Computed values

| Compound | Space group | Case | Method | Remark | Result | observed |
|---|---|---|---|---|---|---|
| ilmenite-type MgGeO3 | R-3, No. 148 | - | r2SCAN+D3(BJ) | - | softest optical mode frequency at q = 0 (negative if unstable) 207.0 cm^-1; ε∞ (isotropic average) 3.369; polarization-averaged long-wavelength refractive index 1.835; refractive index difference ne − no -0.080 | MgGeO3 (phase not stated): refractive index 1.741 (at 589 nm, least principal value) |
| Mg2NbRh4In | P4/mmm, No. 123 | - | LAK | - | formation energy per atom -0.62 eV/atom | - |
| Mg6La4CdAg | Fmm2, No. 42 | - | SevenNet-l3i5 (machine-learned potential) | without LO-TO splitting | highest Γ-point phonon frequency 211 cm^-1 | - |
| KHI2 | I4/mcm, No. 140 | - | vdW-DF3-opt1 | - | softest optical mode frequency at q = 0 (negative if unstable) 28.78 cm^-1 | - |
| Ca2InGaAs2 | P4mm, No. 99 | at 3 GPa | HISS | - | computed bandgap 0.00 eV | - |
| BaSe3 | P4/mbm, No. 127 | - | DFT (PBEsol) | - | softest optical mode frequency at q = 0 (negative if unstable) -81.94 cm^-1 | - |
| marcasite-type RuN2 | - | under uniaxial strain of +3% in the [001] direction | PET-OMAD-S (machine-learned potential) | - | V/N 8.9 Å³/atom | - |
| HfNbC2 | P-6m2, No. 187 | - | MACE-MPA-0 (machine-learned potential) | without LO-TO splitting | highest Γ-point phonon frequency 499 cm^-1 | - |
| LaPd4Au | Cmmm, No. 65 | - | HSE06 hybrid DFT | - | formation energy per atom -0.74 eV/atom | - |
| ScNbCr4 | F-43m, No. 216 | - | DFT (PBEsol) | - | softest optical mode frequency at q = 0 (negative if unstable) 198.8 cm^-1 | - |
| ScMnCo4 | F-43m | on the lattice of YMnCo4 | SevenNet-0 (machine-learned potential) | without LO-TO splitting | highest Γ-point phonon frequency 318 cm^-1 | - |
| Ag2GeTe3 | Imm2, No. 44 | - | r2SCAN meta-GGA | - | density 5.917 g/cm3; mean nearest-neighbour (NN) spacing 2.666 Å; length of lattice vector a 4.462 Å; cell parameter along the b axis 13.24 Å; lattice parameter c 6.378 Å; average nearest-neighbor distance at the 4-coordinate Ge site 2.661 Å | - |